DFT results

Within r2SCAN, hexagonal dysprosium trihydride is found to have a Dy 5d projected DOS at the Fermi level (states/eV per Dy atom) of 0.011 and a H 1s projected DOS at the Fermi level (states/eV per H atom) of 0.002.